First-principles data

| Compound | Symmetry | Case | Method | Remark | Result |
|---|---|---|---|---|---|
| K3RbZnAs2 | R3m | - | GGA-PBEsol | - | minimum optical phonon frequency ω_min at the Γ point (imaginary modes negative) 36.33 cm⁻¹ |
| In2TeSe | Cm, No. 8 | +3% uniaxial strain along [010] | r2SCAN+D3(BJ) | without LO-TO splitting | highest Γ-point phonon frequency 205 cm⁻¹ |
| Sc3N | R-3c, No. 167 | - | GGA-PBEsol | - | mean atomic volume 17 Å3/atom |
| CdMgSi2Sb4 | I-4, No. 82 | - | GGA-PBEsol | doubtful | average ε_∞ 15.38; directionally averaged long-wavelength refractive index 3.922 |
| InZn2Ni6Sc3 | Immm, No. 71 | - | GGA-PBEsol | - | bulk elastic modulus 138 GPa |
| α-quartz silicon(IV) oxide | P3221, No. 154 | +2% biaxial strain in the (0001) plane | GGA-PBEsol | - | strain energy per atom 2.412 meV atom⁻¹; average in-plane stress (σ_xx + σ_yy)/2 (tensile > 0) 1.427 GPa |
| Ir4ZrMg3 | P4/mmm, No. 123 | - | PBEsol+SOC | - | calculated E_g 0.0 eV |
| Bi2Ba5OSe | P4/mmm, No. 123 | - | HSE | - | formation enthalpy -1.7 eV/atom |
| MgRh2Ca2 | Immm, No. 71 | - | r²SCAN | - | formation enthalpy -0.4 eV/atom |
| Hf4RhCu | P4/mmm | on the lattice of Hf4RhAu | r²SCAN | - | ρλ along the c-axis 32.95 10⁻¹⁶ Ω m² |
| GaSc3N4 | Pmmn, No. 59 | - | GGA-PBEsol | - | calculated density 5.046 g/cm³; avg. NN distance r_NN 2.179 Å; lattice parameter a 3.119 Å; unit-cell edge length b 4.451 Å; c 12.36 Å; ⟨d_NN⟩ (Ga site, 6-fold coordination) 2.162 Å |
| CdPb2S3 | Immm, No. 71 | - | MACE-MPA-0 (machine-learned potential) | - | formation enthalpy -0.5 eV/atom |
| La6Sb3Se2S | C2/m, No. 12 | +3% uniaxial strain along [010], other dimensions held | HSE | - | density of states N(E) averaged over approximately E_F ± 0.4 eV 0.365 states/eV per atom; strain energy per atom 12.28 meV atom⁻¹; uniaxial stress (tension positive) 3.930 GPa |
| LaScP2 | R-3m | - | DFT-LDA | - | density of states N(E) averaged over approximately E_F ± 0.2 eV 0.142 states/eV per atom |
| Zn3HgCdSe5 | R3m, No. 160 | - | r²SCAN | - | mean atomic volume 25 Å3/atom |
| InMg4AgLa | P4/mmm, No. 123 | - | GGA-PBEsol | doubtful: the cell and its end members may not have kept one structure | LaAgIn5–LaAgMg5 mixing energy (P4/mmm endmembers as reference) -103.4 meV atom⁻¹ |
| WNb2 | I4/mmm, No. 139 | - | r²SCAN | - | lattice parameter a 3.244 Å; c 9.813 Å; calculated density 11.89 g/cm³; avg. NN distance r_NN 2.790 Å |
| Rh3ZnGa2 | P4/mmm | - | GGA-PBEsol | - | mean atomic volume 13 Å3/atom |
| Co4Ca4BCSi2 | C2/m, No. 12 | - | HISS | - | density of states N(E) averaged over approximately E_F ± 0.4 eV 0.291 states/eV per atom; Ca2Co2CSi–Ca2Co2BSi mixing energy (Immm endmembers as reference) 4.969 meV atom⁻¹ |
| HfSrP2O8 | C2/m, No. 12 | - | r²SCAN | without LO-TO splitting | highest Γ-point phonon frequency 1210 cm⁻¹ |
| GaInTe2 | P3m1, No. 156 | +2.4% biaxial strain in the (0001) plane, other dimensions held | r2SCAN+D3(BJ) | - | minimum optical phonon frequency ω_min at the Γ point (imaginary modes negative) 14.65 cm⁻¹ |
| HfZr3O | Pm-3m | - | r²SCAN | - | bulk elastic modulus 137 GPa |
| ZrHfGe2O8 | I-4m2, No. 119 | -1.5% biaxial strain in the (100) plane | r2SCAN+D3(BJ) | - | calculated direct gap E_g,dir 5.324 eV |
| SrBe2P2 | P-3m1 | - | GGA-PBEsol | - | directional harmonic mean hole mass ⟨1/m_h*⟩⁻¹ 0.273 m₀; Voigt–Reuss–Hill shear modulus 54.65 GPa; polycrystalline Young's modulus (Hill) 133.7 GPa; stiffness matrix element C11 165.9 GPa; stiffness matrix element C12 30.08 GPa |
| Be2Zn3Se3Te2 | R3m | - | r²SCAN | - | formation enthalpy -0.7 eV/atom |
| BiSnNb6 | Pm-3, No. 200 | - | MACE-MPA-0 (machine-learned potential) | - | formation enthalpy -0.1 eV/atom |
| TiZrHfSe6 | P312, No. 149 | - | DFT-LDA | - | formation enthalpy -1.3 eV/atom |
| Pb4YSr | I-4m2, No. 119 | - | WC | - | mean atomic volume 32 Å3/atom |
| RbIF2 | P63/mmc, No. 194 | - | PBEsol+D3(BJ) | - | calculated direct gap E_g,dir 1.728 eV |
| SnCuAu2 | R3m, No. 160 | -0.5% biaxial strain in the (10-10) plane | SevenNet-0 (machine-learned potential) | - | strain energy per atom 0.072 meV atom⁻¹; average in-plane stress (σ_xx + σ_yy)/2 (tensile > 0) -0.110 GPa |
| FrLuSe2 | R-3m | - | GGA-PBEsol | - | formation enthalpy -1.6 eV/atom |
| Ir2HfSc2 | P-3m1, No. 164 | +2.25% uniaxial strain along [11-20], other dimensions held | PET-MAD-S 1.6 (machine-learned potential) | - | minimum optical phonon frequency ω_min at the Γ point (imaginary modes negative) 110.0 cm⁻¹ |